Computed values

formula; space group; case; theory; remark; result
O-covered W(110) at a coverage of 14.2 O atoms/nm², starting from the clean surface; -; 0.85 nm² cell; RPBE//r²SCAN+rVV10; r2SCAN+rVV10 missed its lab check on level shifts; "work function Φ 6.05 eV; work-function difference, modified minus unmodified surface 1.41 eV"
adlayer of Cp on Mo/N-terminated β-Mo2N(001); -; 1.08 nm² cell; rev-vdW-DF2; -; "work function Φ at 0.9 nm⁻² 3.79 eV; average Bader charge per adsorbate at a coverage of 0.9 nm⁻² -0.77 e; work function Φ at 1.9 nm⁻² 3.50 eV; average Bader charge per adsorbate at a coverage of 1.9 nm⁻² -0.81 e; work function Φ at 2.8 nm⁻² 3.63 eV; average Bader charge per adsorbate at a coverage of 2.8 nm⁻² -0.72 e"
cubic PtAl; P213, #198; freestanding 0.24 nm thick membrane with (100) surface orientation, made, 2 atomic layers, both faces Al/Pt-terminated and cut 0.92 Å above the next Al/Pt layer; r2SCAN meta-GGA; this method missed its lab check on elements' work functions; work function 4.99 eV
Ru; P63/mmc; free-standing 0.64 nm thick (0001) film, 3 atomic layers, with 7.9 N atoms/nm² adsorbed in an ordered layer on the top face; PBEsol on rescaled r²SCAN geometries; this method missed its lab check on elements' work functions; mean work function φ (upper and lower surfaces) 5.53 eV
atomic O adlayer on Si-terminated C54-TiSi2(111); -; 1.36 nm² cell; rev-vdW-DF2; "the surface itself rearranges; lies above a mixture of thinner and denser layers in rev-vdW-DF2; may be far too high, as forms that rebuild the surface were set aside"; "work function Φ at 15.4 nm⁻² 6.01 eV; average Bader charge per adsorbate at a coverage of 15.4 nm⁻² -1.53 e"
CN/Mo(110); -; 1.12 nm² cell; rev-vdW-DF2; -; "work function Φ at 6.2 nm⁻² 5.29 eV; average Bader charge per adsorbate at a coverage of 6.2 nm⁻² -1.19 e; work function Φ at 7.1 nm⁻² 5.31 eV; average Bader charge per adsorbate at a coverage of 7.1 nm⁻² -1.16 e"
CH3 adlayer on the Al/Ir-terminated IrAl(110) surface; -; 1.02 nm² cell; rev-vdW-DF2; -; "work function Φ at 6.8 nm⁻² 4.67 eV; average Bader charge per adsorbate at a coverage of 6.8 nm⁻² -0.21 e; work function Φ at 7.8 nm⁻² 4.68 eV; average Bader charge per adsorbate at a coverage of 7.8 nm⁻² -0.22 e; work function Φ at 8.8 nm⁻² 4.48 eV; average Bader charge per adsorbate at a coverage of 8.8 nm⁻² -0.25 e"
atomic H overlayer on Si-terminated IrSi(011), with axes b < a < c; -; 1.57 nm² cell; rev-vdW-DF2; lies above a mixture of thinner and denser layers in rev-vdW-DF2; "work function Φ at 2.5 nm⁻² 4.99 eV; average Bader charge per adsorbate at a coverage of 2.5 nm⁻² -0.35 e"